## BCl$_{3}$ on Si-CH$_{3}$-terminated α-cristobalite SiO$_{2}$(101) (4.9 Si-CH$_{3}$ per nm²), molecular adsorption, coverage 0.61 nm⁻²
rev-vdW-DF2//r²SCAN+rVV10 results
remark: not checked against measurements
adsorption energy E$_{ads}$ (negative = exothermic): -0.23 eV